According to r²SCAN, Co6CuRuAl4 (space group I4mm) (remark: doubtful: it relaxed to a cell whose proportions differ from the given one's by over 8%) has a formation energy referenced to the P4mm phases of Co$_{3}$CuAl$_{2}$ and Co$_{3}$RuAl$_{2}$ of 11.75 meV per atom, a ν$_{VRH}$ of 0.300, a polycrystalline longitudinal sound velocity of 5.924 km/s, a transverse wave speed c$_{T}$ in a polycrystalline solid of 3.167 km/s and a Debye temperature from elastic constants of 459.9 K.